[dielectric-dependent r2SCAN hybrid on r2SCAN geometries] Si [Fd-3m, cubic], K_i at the 90° Shockley partial, Burgers vector 1/6⟨112⟩, line along ⟨110⟩, glide plane (111), core structure: glide set, with the single-period reconstruction, one defect per 15.4 Å of line (remark: the same calculation in r2SCAN missed its lab check; the clean core has a lower form, which was corrected for): binding energy to the dislocation (positive if they attract, charge +1) = 2.93 eV
[DFT (r2SCAN)] GaAs [F-43m, cubic], substitutional Mn on the Ga site at a perfect screw dislocation, Burgers vector 1/2⟨110⟩, line along ⟨110⟩, core structure: glide set, reconstructed with a double period, one defect per 16.0 Å of line (remark: this method missed its lab check in Si): binding energy to the dislocation (positive if they attract, Fermi level 0.14 eV above the valence band) = 0.65 eV, binding energy to the dislocation (positive if they attract, Fermi level 0.79 eV above the valence band) = 0.47 eV
[DFT (r2SCAN)] SiC [P63mc], W on Si's site at the C core of the basal 30° Shockley partial, 4H polytype, Burgers vector 1/3⟨1-100⟩, line along ⟨11-20⟩, glide plane (0001), core structure: glide set, with its core atoms paired along the line, one defect per 12.3 Å of line (remark: this method missed its lab check in Si): binding energy to the dislocation (positive if they attract, Fermi level 0.44 eV above the valence band) = 1.15 eV, binding energy to the dislocation (positive if they attract, Fermi level 1.85 eV above the valence band) = 1.97 eV
[dielectric-dependent r2SCAN hybrid on r2SCAN geometries] GaP [F-43m], Ni on Ga's site at the P core of the 90° Shockley partial, Burgers vector 1/6⟨112⟩, line along ⟨110⟩, glide plane (111), core structure: glide set, with the double-period reconstruction, one defect per 15.4 Å of line (remark: the same calculation in r2SCAN missed its lab check in Si; includes the potential of a charged line, which depends on the cell): binding energy to the dislocation (positive if they attract, Fermi level at mid-gap, charge -2 at the core and -1 in the bulk) = 1.06 eV
[DFT-PBEsol] Ta [Im-3m, cubic], substitutional Ti on the Ta site at the 1/2⟨111⟩ 71° mixed dislocation, b = 1/2⟨111⟩, line direction ⟨111⟩, slip plane (110), defect spacing of 8.5 Å along the line (remark: the same calculation in r2SCAN missed its lab check): binding energy to the dislocation (positive if they attract) = 0.38 eV
[DFT (r2SCAN)] ZnTe [F-43m, cubic], interstitial H at the core of the 30° Shockley partial dislocation with Zn core atoms, Burgers vector 1/6⟨112⟩, line along ⟨110⟩, glide plane (111), core structure: glide set, unreconstructed, one defect per 17.3 Å of line (remark: this method missed its lab check in Si; includes the potential of a charged line, which depends on the cell): binding energy to the dislocation (positive if they attract, Fermi level 0.44 eV above the valence band) = 1.22 eV, binding energy to the dislocation (positive if they attract, Fermi level 1.04 eV above the valence band) = 1.99 eV
[HSE06 on r2SCAN geometries] InP [F-43m], Cd on In's site at the In core of the 30° Shockley partial, Burgers vector 1/6⟨112⟩, line along ⟨110⟩, glide plane (111), core structure: glide set, with its core atoms paired along the line, one defect per 16.7 Å of line (remark: the same calculation in r2SCAN missed its lab check in Si; includes the potential of a charged line, which depends on the cell): binding energy to the dislocation (positive if they attract, Fermi level 0.83 eV above the valence band) = 0.90 eV, binding energy to the dislocation (positive if they attract, Fermi level 1.33 eV above the valence band) = 0.03 eV
[HSE06 on r2SCAN geometries] GaSb [F-43m, cubic], substitutional Si on the Ga site at the Ga-core 30° Shockley partial, Burgers vector 1/6⟨112⟩, line along ⟨110⟩, glide plane (111), core structure: glide set, with its core atoms paired along the line, one defect per 17.3 Å of line (remark: the same calculation in r2SCAN missed its lab check in Si; includes the potential of a charged line, which depends on the cell; an electronic state is unsure): binding energy to the dislocation (positive if they attract, Fermi level 0.1 eV above the valence band) = 0.55 eV, binding energy to the dislocation (positive if they attract, Fermi level 0.69 eV above the valence band) = 0.55 eV
[DFT (r2SCAN)] GaN [P63mc, hexagonal], Ga-site Ca at an a+c mixed threading dislocation (TMD), 1/3⟨11-23⟩ dislocation on (1-100), line parallel to [0001], energetically preferred core among those found, defect–defect distance along the line 10.4 Å (remark: this method missed its lab check in Si; may not be converged with the cell's size): binding energy to the dislocation (positive if they attract, charge -1) = 2.50 eV, binding energy to the dislocation (positive if they attract, charge +1) = 3.73 eV, binding energy to the dislocation (positive if they attract, charge 0) = 3.27 eV
[DFT-PBEsol] Au [Fm-3m, cubic], Cr solute substituting for Au at the 60° dislocation with Burgers vector 1/2⟨110⟩, b = 1/2⟨110⟩, line direction ⟨110⟩, slip plane (111), defect spacing of 8.7 Å along the line (remark: the same calculation in r2SCAN missed its lab check in other metals; only the best place tried, as it's hardly bound or is repelled): binding energy to the dislocation (positive if they attract) = 0.01 eV
[RPBE] Ni [Fm-3m], Sn on Ni's site at the 1/2⟨110⟩ edge dislocation, Burgers vector 1/2⟨110⟩, line along ⟨112⟩, glide plane (111), one defect per 8.7 Å of line (remark: the same calculation in r2SCAN missed its lab check): binding energy to the dislocation (positive if they attract) = 0.55 eV
[DFT (r2SCAN)] Ge [Fd-3m, cubic], C substituting for Ge at the Lomer dislocation, Burgers vector 1/2⟨110⟩, line along ⟨110⟩, glide plane (001), core structure: 5/7 ring, one defect per 16.1 Å of line (remark: this method missed its lab check in Si; the clean dislocation would itself be charged; the crystal between the cell's cores is strongly sheared): binding energy to the dislocation (positive if they attract, charge 0) = 1.57 eV
[DFT (r2SCAN)] AlN [P63mc, hexagonal], Ca_Al at an a-type edge threading dislocation, Burgers vector 1/3⟨11-20⟩, line along [0001], glide plane (1-100), core structure: 4 ring, one defect per 10.0 Å of line (remark: this method missed its lab check in Si; the clean core has a lower form, which was corrected for): binding energy to the dislocation (positive if they attract, charge -1) = 3.66 eV, binding energy to the dislocation (positive if they attract, charge 0) = 3.80 eV
[HSE06 on r2SCAN geometries] C [Fd-3m], Ti on C's site at the 90° Shockley partial, Burgers vector 1/6⟨112⟩, line along ⟨110⟩, glide plane (111), core structure: glide set, with the double-period reconstruction, one defect per 10.1 Å of line (remark: the same calculation in r2SCAN missed its lab check in Si): binding energy to the dislocation (positive if they attract, charge 0) = 4.07 eV, binding energy to the dislocation (positive if they attract, charge -1) = 4.90 eV
[DFT (r2SCAN)] AlAs [F-43m, cubic], Al vacancy at the As-core 30° Shockley partial, Burgers vector 1/6⟨112⟩, line along ⟨110⟩, glide plane (111), core structure: glide set, with its core atoms paired along the line, one defect per 16.1 Å of line (remark: this method missed its lab check in Si; includes the potential of a charged line, which depends on the cell): binding energy to the dislocation (positive if they attract, charge -2) = 1.28 eV, binding energy to the dislocation (positive if they attract, charge +1) = 1.54 eV, binding energy to the dislocation (positive if they attract, charge -1) = 1.22 eV, binding energy to the dislocation (positive if they attract, charge -3) = 1.21 eV